Q: What does GGA-PBE give for S substituting for N in gamma-Ge3N4 in Fd-3m (1 in 16)?
A: The lattice constant a is 8.456 Å, the mean distance from the doped site to its 4 nearest neighbours is 2.339 Å and the change in volume per atom is 5.231 %.

Q: What does GGA-PBEsol give for GaAl2Sb3 in P3m1, No. 156?
A: The lattice constant a is 4.350 Å and the lattice constant c is 10.65 Å.